Calculated properties

crystal; symmetry; system; theory; mean initial-state estimate of the O 1s binding energy [eV]; range of the initial-state estimates of O 1s over the sites [eV]
Li6AlMoO7F; F-43m; element: O; r2SCAN, initial state alone; 527.94; 3.78